Simulation summary

Compound & Symmetry & Theory & Result \\
\hline
Li$_2$MnSiO$_7$C & P2$_1$/m & r2SCAN+U shifted to the HSE06 gap & RI at 589 nm (vibration direction 16° from a) 1.85; n$_b$(589 nm) 1.86; principal index of refraction at λ = 589 nm with vibration direction 12° from c 2.03 \\
Cd4Be3Si3O12Se & P-43n & r2SCAN + SOC & spin-splitting energy ΔE (VB) 0.00 meV; conduction-band spin splitting Δ$_c$ 0.00 meV \\
Mn$_8$La$_7$CaO$_{24}$ & Pm & r2SCAN+U & Mn–O nearest-neighbor distance 1.96 Å; Ca–O nearest-neighbor distance 2.41 Å; La–O nearest-neighbor distance 2.41 Å \\
V$_3$KF$_9$ & Amm2 & r2SCAN+U & magnetisation μ$_{0M}$ 0.43 T; P(E$_F$) 100 % \\